Calculated properties

Compound & Symmetry & Theory & Result \\
\hline
monoclinic AlInB$_{3}$N$_{5}$ & Cm & PET-OMAD-S (machine-learned potential) & G$_{VRH}$ 145.2 GPa; isotropic Young's modulus in the Voigt–Reuss–Hill (VRH) scheme 366.9 GPa; maximum zone-centre vibrational frequency of the computational cell 983.0 cm^-1; excess enthalpy over a mechanical mixture of Imm2 Al$_{2}$B$_{3}$N$_{5}$ and Imm2 In$_{2}$B$_{3}$N$_{5}$ 19.39 meV atom⁻¹; Poisson's ratio (Voigt–Reuss–Hill average) 0.263; polycrystalline P-wave velocity 9.551 km/s \\
B1 yttrium phosphide & - & DFT-PBE & G$_{VRH}$ 60.34 GPa; isotropic Young's modulus in the Voigt–Reuss–Hill (VRH) scheme 146.7 GPa; C11 200.6 GPa; C12 28.67 GPa; C44 47.46 GPa \\
CaHfO2F2 & R3m & SevenNet-l3i5 (machine-learned potential) & G$_{VRH}$ 55.57 GPa; isotropic Young's modulus in the Voigt–Reuss–Hill (VRH) scheme 145.0 GPa; C11 209.8 GPa; C12 108.0 GPa; C13 83.07 GPa; C33 162.7 GPa \\
PdAu2Ag & P2/m & PET-OMAD-S (machine-learned potential) & G$_{VRH}$ 38.69 GPa; isotropic Young's modulus in the Voigt–Reuss–Hill (VRH) scheme 107.3 GPa \\